Simulation summary

crystal & space group & case & method & zero phonon line (hole capture at charge -1) [eV] & relaxation energy (hole capture at charge -1) [eV] & mean phonon energy (hole capture at charge -1) [meV] & lower bound on the Huang Rhys factor (hole capture at charge -1) & classical barrier to nonradiative capture (hole capture at charge -1) [eV] \\
\hline
orthorhombic PtSnSe & Pca2$_{1}$ & N$_{\mathrm{Se}}$ & r2SCAN with HSE06 band edges & 0.39 & 0.44 & 10 & 43.1 & 0.00 \\